Crystal & Symmetry & System & Functional & Volume per atom [Å3/atom] \\
\hline
In2AlP2As & P3m1 & at 2 GPa & PBE+D4 & 24.1 \\